Simulation summary

Within r2SCAN+rVV10, the reaction H2S(g) → SH* + H* (dissociative adsorption; SH goes to the In atom and H to the P atom) at two bonded surface atoms (bare In and bare P) on clean (110) InP (lateral cell size 1.47 nm²) is found to have a length of the new sulfur–indium bond in the reaction product of 2.43 Å and a length of the new hydrogen–phosphorus bond in the reaction product of 1.42 Å.